First-principles data

When a thin (110)-oriented layer of RuPtNi2Al2 (about 8 Å thick, with Ag for the outermost Al) is calculated with r2SCAN (remark: doubtful), the vacuum work function is 4.85 eV.